DFT results

formula  method  remark  result
34.1In2O3·45ZnO·20.9Ga2O3 glass  r²SCAN  a learned potential made the glass  low-frequency dielectric constant 13.795
43.4SnO2-42.3ZnO-14.3Ga2O3 glass (mol%)  r²SCAN  a learned potential made the glass  low-frequency dielectric constant 15.633
87TiO2-7.3Ta2O5-2.8Bi2O3-2.8Ga2O3 glass (mol%)  r²SCAN  a learned potential made the glass  low-frequency dielectric constant 27.099
64.9HfO2-16.9Y2O3-12.2La2O3-6.1Al2O3 glass (mol%)  r²SCAN  a learned potential made the glass  low-frequency dielectric constant 20.122
Si0.86B0.07Zr0.07O0.373N1.061 glass  r²SCAN  a learned potential made the glass  low-frequency dielectric constant 8.390
93.6SiO2-6.4Li2O glass (mol%)  r²SCAN  a learned potential made the glass  low-frequency dielectric constant 4.541
69ZnO-8.6Ga2O3-16.1SnO2-6.3In2O3 glass (mol%)  r²SCAN  a learned potential made the glass  low-frequency dielectric constant 13.619
amorphous Ti70Si15Ge9La6 oxide  r²SCAN  a learned potential made the glass  low-frequency dielectric constant 20.591
Si21Se52Te27 glass  r2SCAN+rVV10  a learned potential made the glass  εs 12.8
Si64N22H14 glass (2.447 g/cc)  r²SCAN  a learned potential made the glass  low-frequency dielectric constant 13.961
Sb30Ge26Se44 glass  r²SCAN  a learned potential made the glass  low-frequency dielectric constant 24.992
84.1HfO2-13.3MgO-2.6La2O3 glass (mol%)  r²SCAN  a learned potential made the glass  low-frequency dielectric constant 18.899
amorphous Nb54Ta46 oxide  r²SCAN  a learned potential made the glass  low-frequency dielectric constant 21.845
64HfO2-36TiO2 glass (mol%)  r²SCAN  a learned potential made the glass  low-frequency dielectric constant 21.862
As46Se19Te19S16 glass  r²SCAN  a learned potential made the glass  low-frequency dielectric constant 12.596
40.5Al2O3-41.3HfO2-18.3Y2O3 glass (mol%)  r²SCAN  a learned potential made the glass  low-frequency dielectric constant 13.798
amorphous Zr55Ta31Nb7Ti7 oxide  r²SCAN  a learned potential made the glass  low-frequency dielectric constant 21.246
74.6ZrO2-17.3BaO-8.1Nb2O5 glass (mol%)  r²SCAN  a learned potential made the glass  low-frequency dielectric constant 22.072
43.8Al2O3-35.9HfO2-12.5La2O3-7.8SrO glass (mol%)  r²SCAN  a learned potential made the glass  low-frequency dielectric constant 14.458
Ge47Se40Te13 glass  r²SCAN  a learned potential made the glass  low-frequency dielectric constant 23.054
40.8La2O3-33.8SiO2-25.4HfO2 glass (mol%)  r²SCAN  a learned potential made the glass  low-frequency dielectric constant 18.869
Ge28Se36Te36 glass  r²SCAN  a learned potential made the glass  low-frequency dielectric constant 14.389
Al0.3Mg0.28Si0.27Zr0.15O0.628N0.628 glass  r²SCAN  a learned potential made the glass  low-frequency dielectric constant 11.918
amorphous Al71Si29 oxynitride with 18% N  r²SCAN  a learned potential made the glass  low-frequency dielectric constant 8.191